r2SCAN gives MoCr2 (Fd-3m) a L* value of 83, a redness (a*) of 1, a b* (CIELAB color) of 2 and a metric chroma C*_ab of 2. r2SCAN predicts that LaMgRhSn2 (P4/nmm) has a L* value of 77, a redness (a*) of 2, a b* (CIELAB color) of 6 and a metric chroma C*_ab of 6.